crystal  case  functional  remark  solution energy (taking up rock-salt CaO and giving off monoclinic HfO2) [eV per Ca]
Pca2_1 HfO2 (001) slab in vacuum (6 cation layers)  P along [001], 1×2 supercell, 2 each of OH⁻ on the (+) polar surface and H⁺ on the (−) polar surface, Hf-site doping with 1 Ca plus 1 O vacancy per 52 Å² supercell, Ca in cation layer 1 counted from the (−) surface  one-shot HSE06 on r²SCAN+rVV10 orbitals and geometries  not checked against measurements  -1.048